ωB97M-V//r2SCAN+rVV10 run on fluorinated α-Al2O3 (0001) surface with an F coverage of 15.3 nm⁻², reaction Al(CH3)3* → Al vacancy + Al(CH3)3(g) at a top Al atom (originally bonded to 3 O and 3 F), lateral cell area of 1.37 nm² (remark: not checked against measurements) finished: etch product desorption energy = 0.75 eV
PBE0-D3(BJ) on r2SCAN+rVV10 geometries run on non-crystalline SiCN hydrogenated to 39 at.% H (cell formula Si36N22C28H54), reaction Si-C + H2S → Si-SH + H-C of one molecule with one Si-C bond, at one 1.89 Å bond picked for a low transition state and for a low product, with the attacked Si bonded to 1 H, 1 N and 2 C, and the leaving C to 1 H and 3 Si at angles of 90°, 110° and 146° to the bond (remark: not checked against measurements; the glass is a bond-switching model) finished: E(pre-reaction complex) − E(empty glass) − E(free molecule) = -0.52 eV
ωB97M-V/SMD//B3LYP-D4 with no outer waters run on aqueous conversion of [Ga(C2H8N2)(OH)(H2O)3]²⁺ (octahedral, singlet, ligand bound by 2 amine N) to [Ga(C2H8N2)(OH)(H2O)2]²⁺ (trigonal bipyramidal, singlet, ligand bound by 2 amine N), balanced by liquid water; ligand, in any protonation state: ethylenediamine (remark: not checked against measurements) finished: change in standard Gibbs free energy at 25 °C = 13.7 kJ/mol
GGA-PBEsol run on β-Si3N4 (P63/m), interstitial iron (Fe_i) diffusion, path: the lowest for long-range travel along one line, charge +1 (remark: the supercell may bias an open shell's anisotropy; not checked against measurements) finished: dE_m/dε for in-plane biaxial strain, (001) plane (ε > 0 in tension) = -52 meV/%, (∂Em/∂ε)_min over orientations, uniaxial stress along [100], tension positive = -30 meV/%, maximum strain derivative of the migration barrier over orientations, uniaxial stress along [100] (tensile strain positive) = 5 meV/%
RPBE run on NaTl-type LiAl (remark: not checked against measurements) finished: squared free-carrier (Drude) plasma energy = 8.97 eV²
LAK ΔSCF on r2SCAN geometries run on amorphous 4:2:3 indium-gallium-zinc oxide, In atom (neighbours O at 2.11, 2.17, 2.19, 2.26 and 2.35 Å; H at 1.83 Å; nearest metal In at 3.03 Å; 1.83 Å from the defect) at an O vacancy holding one H (charge +1; as H on metal; the missing O was bonded to 3 In; nearest metals In at 2.0 Å, In at 2.5 Å, Zn at 2.8 Å, In at 2.9 Å and In at 3.3 Å) (remark: not checked against measurements; a learned potential made the glass; without the cell's charged background, about 0.2 eV higher per unit of positive charge) finished: In 3d core-level binding energy shift relative to the In average in the defect-free film = -0.29 eV
r²SCAN run on tetragonal BaTiO3 (P4mm), point defect Mg_Ba (remark: the perfect host is probably unstable at 0 K) finished: net atomic charge of Mg from Bader analysis, defect charge state +2 = 1.78 e, net atomic charge of Mg from Bader analysis, defect charge state 0 = 1.77 e
rev-vdW-DF2//r2SCAN+rVV10 run on Si(100)-(2×1):H with one H on each dimer atom, etch step H2O2(g) → H2O (near the surface, with no covalent bond to it) + O (on its neighbour Si and the site's own Si), with the surface's Si-Si (the named bond) parted (the first reaction of H2O2 near the Si-Si back bond of (*Si)2Si(OH)2; once the site has reacted with 1 H2O), lateral cell area of 1.18 nm² (remark: r2SCAN+rVV10 missed its lab check on barriers; another bond may react more easily) finished: Ea from the adsorbed state = 0.62 eV, relative energy of the transition state, with the separated reactants as zero = 0.06 eV, activation barrier in the reverse direction = 5.47 eV
ωB97M-V//PBE0-D3(BJ) run on gaseous Co(triaz)2, triaz: 1,3-diisopropyltriazenido (remark: a ground state's spin is unsure) finished: energy of the doublet relative to the quartet = 23.8 kJ/mol
r2SCAN+rVV10 run on trifluoroacetylacetone (enol) adsorbed on bare NiSi(010), in the setting Pnma, whose b is the shortest axis, undissociated, 0.89 molecules/nm² (remark: the thin slab distorts; the surface is metastable, as it has a lower form) finished: surface deformation energy = 0.47 eV, deformation energy of the adsorbate = 3.37 eV, adsorbate-surface interaction energy E_int at the adsorbed geometry = -6.72 eV, non-local dispersion part of the adsorption energy = -0.67 eV
PBE0-D3(BJ)/SMD//B3LYP-D4 run on Ge–O bond cleavage in Ge(OH)3-OGeH3 (a cluster model of GeO2) by HF together with H3O⁺ in aqueous solution, microsolvated by 3 additional H2O, c(preassociated etchant) = 1 mol/L, associative path (remark: this method missed its lab check) finished: G_rel of the reactant complex (RC) at 25 °C, with the infinitely separated reactants set to zero = 13.5 kJ/mol, ΔG_TS1 vs. isolated reactants (Ge–F bond making plus 2 H transfers, T = 25 °C) = 38.8 kJ/mol, G_rel of the 1st intermediate (adduct, T = 25 °C, referenced to separated reactants) = 12.5 kJ/mol, Gibbs free energy change from the isolated reactants to the second transition state (involving 2 H transfers) at 25 °C = 19.6 kJ/mol, Gibbs free energy of the second intermediate (adduct) relative to the separated reactants at 25 °C = 8.5 kJ/mol, G(TS3, Ge-O breaking) − ΣG(isolated reactants) at 25 °C = 28.0 kJ/mol
rev-vdW-DF2 run on dissociation of adsorbed HCO into adsorbed CH and O on Ni(111) (remark: this method missed its lab check) finished: energy barrier for the surface reaction from the adsorbed initial state = 0.95 eV
PBE0-D3(BJ) run on gaseous RuHF5 (remark: a species has a lower, rearranged form) finished: Ru-H bond distance, center to ligand = 1.560 Å, shortest Ru-F distance, centre to ligand = 1.821 Å, d_max(Ru-F), center to ligand = 1.859 Å, q_IAO of the central Ru = 1.97 e, atoms-in-molecules (AIM) charge of the central Ru atom = 2.31 e
HSE06 run on wurtzite GaN (P63mc), Sn on Ga's site next to a vacancy of Ga, charge -1, spin 1/2, about C1 symmetry, nucleus: N with 3 Ga at 1.92 to 1.93 Å, with the most spin finished: p-orbital spin population in the atom's PAW sphere = 0.548 electrons
RPBE//r2SCAN+rVV10 run on hydroxyl-terminated monoclinic-phase HfO2(001) carrying 7.6 bridging OH groups per nm², etch step *Hf + *OH + HI(g) → *Hf-I + H2O(g) (HI turning OH into H2O), lateral cell area of 1.06 nm² (remark: not checked against measurements; a barrierless path may exist) finished: Ea from the adsorbed state = 0.05 eV, relative energy of the transition state, with the separated reactants as zero = 0.21 eV, reverse barrier from the adsorbed products = 0.48 eV, max_(i<j) (Ej − Ei) along the reaction path, including desorption = 0.31 eV
ωB97M-V//ωB97X-D3(BJ) run on gas-phase reaction MoF6 + Si(NH2)4 → Mo(NH2)F5 + SiF(NH2)3, second reactant: a molecular model of an amino group; surface modeled: silicon nitride (remark: not checked against measurements) finished: H(products) − H(reactants) at 298 K = -66.1 kJ/mol, Gibbs free energy change for the reaction at 100 °C and 1 bar = -79.9 kJ/mol, Gibbs free energy change for the reaction at 200 °C and 1 bar = -83.4 kJ/mol, Gibbs free energy change for the reaction at 300 °C and 1 bar = -86.8 kJ/mol, Gibbs free energy change for the reaction at 400 °C and 1 bar = -90.2 kJ/mol